According to hybrid DFT (HSE06), cadmium ferrite in Imma, No. 74 has a S-wave velocity of the polycrystalline material of 3.356 km s⁻¹ and an elastic Debye temperature θ_D of 494.6 K.

At the HSE06+D3(BJ) level, CF3I in Cmce, No. 64 (at 1.5 GPa) shows a calculated band gap E_g of 4.4 eV.

According to DFT (r2SCAN), MgSnP2O8 in C2/m, No. 12 (-0.5% biaxial strain in the (010) plane) (remark: doubtful) has a directional harmonic mean hole mass ⟨1/m_h*⟩⁻¹ of 2.022 m_e.

According to hybrid DFT (HSE06), SnSi4O9 in C2, No. 5 (at 1.5 GPa) (remark: doubtful) has an effective mass of electrons of 1.38 m_e.